A neutral Te vacancy defect (site 2 of 3) in W$_{2}$Mo$_{2}$S$_{5}$Te$_{3}$ in Pm (24-atom supercell, elemental reference states) was studied in r2SCAN (remark: doubtful: it includes the strain energy of another functional's geometry), where its defect formation enthalpy ΔH$_{f}$ equals 2.37 eV.
Within PBEsol, a neutral Po vacancy defect in NaLiPo in P4/nmm (24-atom supercell, elemental reference states) is found to have a defect formation enthalpy ΔH$_{f}$ of 3.18 eV.